B3LYP-D4/C-PCM predicts that the Zr(OH)3-NHZr(OH)3 + HF/H3O⁺ reaction (aq, Zr–N cleavage, cluster model of oxidized Zr nitride surface) (with 3 extra waters treated explicitly, 1 mol L⁻¹ preassembled etchant, metal first coordinates the incoming group) (remark: this method missed its lab check; the metal has fewer neighbors than in many solids, so may react far more easily than its film; the metal may hold too few waters; ωB97M-V's barriers on metals are below measured ones; forms with a further bridge, which can be much lower, were left out) has a Gibbs energy rise at 25 °C (between the two points that set ωB97M-V's barrier) of 66.5 kJ/mol. GGA-PBEsol gives antisite disorder in Ru2Al3 (I4/mmm) (long-range order parameter 0.50, where 1 is ordered and 0 random, begun with parallel moments) (remark: a cell changed shape, which a film might not allow; relaxed without spin) a root-mean-square displacement of the atoms from their lattice sites of 0.33 Å and a largest principal strain against the perfect crystal at equal volume (in any cell, uncertain by up to 2 points) of 5.4 %. r2SCAN+rVV10//rev-vdW-DF2 predicts that the reaction Al(C2H5)3* → Al(C2H5)2* + C2H5* on Al/Sc-terminated Al3Sc(111) precovered with 2.5 (MeCp) per nm² (2.03 nm² of surface per periodic cell) (remark: the same calculation in rev-vdW-DF2 missed its lab check on clean surfaces' barriers; the layer rearranges into a higher form than its reference, and a lower one may exist; may include a further rebuilding of the surface; it binds differently on the clean surface; the clean surface's cell may differ in width) has an energy of the transition state less that on the clean surface, both relative to the gas of 1.43 eV. HSE06 on r2SCAN geometries gives an In atom (bonded to 5 O and 1 H; to 5 O without the defect; 2.29 Å from the defect) at interstitial H (charge -1; as H on metal; nearest metals In at 1.9 Å, In at 2.3 Å, Ga at 3.0 Å, Ga at 3.1 Å and In at 3.2 Å) in amorphous In-Ga oxide (In:Ga = 2:1) (remark: such values missed their lab check, which had only other elements; a learned potential made the glass; usually not the lowest form at this charge) a quadrupole coupling C_Q of ¹¹⁵In of -357 MHz. r2SCAN molecular dynamics predicts that one impact of a neutral 50 eV Ne atom on clean m-HfO2(-111) (normal incidence (θ = 0°), target point 0.1 Å from the highest Hf atom, passing 1.69 Å from O at top level and 0.10 Å from Hf 0.9 Å beneath the top, slab held at 0 K) (remark: the pseudopotentials make the closest collision's repulsion too high; the total energy wasn't well conserved; one trajectory, not a mean) has a kinetic energy of the atoms that stay (at the run's end, after 527 fs) of 5.13 eV, a gain in potential energy (at the run's end, after 527 fs) of 5.81 eV and an energy carried off by the damping that stands for the surrounding solid (at the run's end, after 527 fs) of 7.94 eV. r2SCAN on HSE06 geometries gives a Si atom occupying a Zr lattice site complexed with the H interstitial in monoclinic zirconium dioxide (0 charge state, S = 1/2, symmetry close to C1) (remark: this charge is never the stable one) a net spin on all the H atoms of 0.22 electrons, a net spin on all the O atoms of 0.35 electrons, a net spin on all the Si atoms of 0.39 electrons and a net spin on all the Zr atoms of 0.04 electrons. HSE gives a C atom occupying a Si lattice site complexed with a Ti atom occupying a Si lattice site in β-silicon nitride (total magnetization (μB): 1 for q = +1, 0 for q = 0, metastable minimum for q = 0) (remark: such barriers missed their lab check, and real ones can be far lower) a Marcus capture barrier (hole capture at charge 0) of 0.01 eV. PBEsol ΔSCF on r2SCAN+rVV10 geometries gives an F atom (in a molecule with no bond to the surface; bonded to Cl) of intact adsorbed ClF3 on OH- and H-passivated Si(100)-2×1 (one of each per dimer, OH lining one side of the row and H the other) (surface coverage 0.85 nm⁻²) (remark: the surface is metastable, as it has a lower form; at best metastable, as a reacted form is lower; less sure, as electrons probably drifted into a level that the hole pulls down; a charge-transfer final state, so the main line may lie higher) a core-level F 1s binding energy (from the vacuum level of the adsorbate-free surface, calibrated to one measured line) of 688.96 eV. HSE06 ΔSCF on r2SCAN+rVV10 geometries gives an O atom (in HO3; bonded to 2 O) of reacted O3 (turned into HO3 (with H from the slab, on Ge)) on Ge(100)-(2×1) with two H atoms per dimer, one at each end (surface coverage 0.78 nm⁻²) (remark: other products may be lower; less sure, as electrons probably drifted into a level that the hole pulls down) a core-level O 1s binding energy (from the vacuum level of the adsorbate-free surface, calibrated to one measured line) of 538.81 eV. PBE0-D3(BJ)//ωB97X-D3(BJ) gives the exit-channel complex of the gas-phase SiHCl(CH3)2 + Al(CH3)3 → SiH(CH3)3 + Al(CH3)2Cl ligand exchange (singlet spin state) (remark: not checked against measurements) an enthalpy at 298 K relative to the separated reactants of -109.0 kJ/mol. ωB97X-D3(BJ) predicts that the reactant-side complex (gas-phase ligand exchange, Ni(CH2CHCH2)2 + Ga(CH3)3 → Ni(CH2CHCH2)(CH3) + Ga(CH2CHCH2)(CH3)2) (singlet spin state) has an entropy at 298 K and 1 bar relative to the separated reactants of -177.9 J/(mol K), a Ni-Ga distance (additional bond between the two reactants) of 2.85 Å, a Ni-Ga Mayer bond order (additional bond between the two reactants) of 0.12 and a total Hirshfeld charge on the first reactant's atoms of 0.11 e. PBE0-D3(BJ)//ωB97X-D3(BJ) gives the gas-phase reaction of MoOF4 with (CH3)2NNH2 giving MoO(CH3N(CH3)NH)F3 and HF (remark: the same calculation in ωB97M-V missed its lab check on transition metals' reaction enthalpies) a reaction enthalpy at 298 K of -31.3 kJ/mol. rev-vdW-DF2//r2SCAN+rVV10 predicts that the reaction Hf* + 4 F* + 3 SiH4(g) → Hf vacancy + HfH3F(g) + 3 SiH3F(g) at a top Hf atom (originally bonded to 6 F; already out on the surface, 6.3 Å from its lattice site) on fluorinated m-HfO2(-111), F areal density 18.3 × 10¹⁴ cm⁻² (after surface restructuring, in a cell of 1.31 nm²) (remark: r2SCAN+rVV10 missed its lab check on which materials etch; the surface has many rebuilt forms, and lower ones may exist; the surface is metastable, as it has a lower form) has an overall reaction energy per atom removed of 5.54 eV. collision-limit rate theory on ωB97M-V//ωB97X-D3(BJ) predicts that the gas-phase reaction Ta(CH3O)2F3 + CH3OH → Ta(CH3O)3F2 + HF (remark: this method missed its lab check on rates; no saddle was found, and the real rate may be far lower) has a log10 of an upper bound on the reaction probability per collision (100 °C, high-pressure limit) of -5.0, a log10 of an upper bound on the reaction probability per collision (200 °C, high-pressure limit) of -4.2, a log10 of an upper bound on the reaction probability per collision (300 °C, high-pressure limit) of -3.7 and a log10 of an upper bound on the reaction probability per collision (400 °C, high-pressure limit) of -3.4. HSE gives an O vacancy with added 2 H near the interface of SiO2 on GaN(1-100) (0.7 Å into the amorphous SiO2 from interface 1) (remark: one site in one model; the passivant doesn't stay bonded at the defect) a net spin moment (charge state +3) of 1 μB and a largest Hirshfeld spin of one atom, on Ga (charge state +3) of 0.22 μB. r2SCAN+rVV10 predicts that the ligand transfer F* + Hacac → acac* + HF, which hands acac to a top Sc atom (originally bonded to 6 F) on ScF3(100) surface at a six-coordinate site (simulation cell with a 1.62 nm² cross-section parallel to the surface) (remark: not checked against measurements) has an adsorption energy before reaction (negative if bound) of -1.89 eV, a reaction energy (from the separated reactants to the separated products) of -0.86 eV, a reaction energy (from the separated reactants to the adsorbed products, before desorption) of -1.26 eV and a desorption energy of the gaseous product of 0.40 eV.